Simulation summary

clean (0001) surface of cobalt, surface Co atom (bonded to 9 Co, and to Cl of the adsorbate; 0.1 Å above the adsorbate-free surface's top heavy atom; one of 7 alike) beside the adsorbed product of the step MoOCl4 → MoOCl3* + Cl*, adsorbed at a surface density of 1.19 × 10¹⁴ per cm² by r²SCAN ΔSCF on r²SCAN+rVV10 geometries (remark: its lab check passed, but had no case like this; the product may have lower forms; about the mean of a spin-split line) => core-level Co 2p3/2 binding-energy shift (relative to the substrate's own line) -0.17 eV, initial-state part of the Co 2p3/2 shift (relative to the substrate's own line) -0.17 eV, final-state (screening) part of the Co 2p3/2 shift (relative to the substrate's own line) 0.00 eV
(111)-oriented CoSi2 with a bare surface ending in the atomic planes Si, Co, Si, Co atom (in C4CoO4; bonded to 4 C, and to Si of the surface; Co-C 1.75 to 2.02 Å, Co-surface Si 2.28 Å) of reacted Co2(CO)8 (split into 2 × C4CoO4 (on Co and Si)), adsorbed at a surface density of 0.91 × 10¹⁴ per cm² by PBEsol ΔSCF on r²SCAN+rVV10 geometries (remark: its lab check passed, but had no case like this; other products may be lower; less sure for a transition metal in a compound) => core-level Co 2p3/2 binding-energy shift (relative to the substrate's own line) 1.11 eV